Task: estimate the PBEsol on r²SCAN+rVV10 geometries result for perovskite SrHfO₃ with 1 N_O and 1 F_O substitutions in 8 formula units (stress-free P1 cell, most stable ordering found, pseudocubic frame with a ≤ b ≤ c) (remark: not checked against measurements).
Answer: average Born effective charge of F along the a axis -1.24 e, mean fluorine dynamical effective charge along the b axis -1.26 e and site-averaged BEC of F along c -2.80 e

Task: estimate the PBEsol on r²SCAN+rVV10 geometries result for SrTiO₃ (perovskite, 4 f.u. cell, 1 Al in place of Ti, 1 F in place of O) (stress-free P4 cell, most stable ordering found, pseudocubic frame with a ≤ b ≤ c) (remark: not checked against measurements).
Answer: average Born effective charge of F along the a axis -1.38 e, mean fluorine dynamical effective charge along the b axis -1.38 e and site-averaged BEC of F along c -2.12 e

Q: What does PBEsol on r²SCAN+rVV10 geometries give for perovskite CaTiO3 with 1 Y for Ti and 1 F for O in 8 formula units (lowest arrangement found, stress-free, space group P1, pseudocubic axes a ≤ b ≤ c) (remark: not checked against measurements)?
A: The average Born effective charge of F along the a axis is -1.41 e, the mean fluorine dynamical effective charge along the b axis is -1.26 e and the site-averaged BEC of F along c is -2.15 e.

Q: What does PBEsol on r²SCAN+rVV10 geometries give for anatase TiO₂ co-doped with 1 B on Ti and 1 F on O sites per 8 formula units (lowest in energy of the arrangements tried, cell shape and volume relaxed, space group P1, parent anatase cell axes with a ≤ b) (remark: not checked against measurements)?
A: The average Born effective charge of F along the a axis is -0.87 e, the mean fluorine dynamical effective charge along the b axis is -3.80 e, the site-averaged BEC of F along c is -0.75 e, the average Born effective charge of O along the a axis is -2.94 e, the mean oxygen dynamical effective charge along the b axis is -2.58 e and the site-averaged BEC of O along c is -2.75 e.

Task: estimate the PBEsol on r²SCAN+rVV10 geometries result for (In + F)-doped rutile TiO₂ (8-f.u. cell, 2 Ti replaced with In, 2 O replaced with F) (lowest arrangement found, stress-free, space group Amm2, the ideal rutile cell's axes a ≤ b) (remark: not checked against measurements).
Answer: average Born effective charge of F along the a axis -1.50 e, mean fluorine dynamical effective charge along the b axis -1.50 e, site-averaged BEC of F along c -1.98 e, average Born effective charge of O along the a axis -2.81 e, mean oxygen dynamical effective charge along the b axis -2.81 e and site-averaged BEC of O along c -2.98 e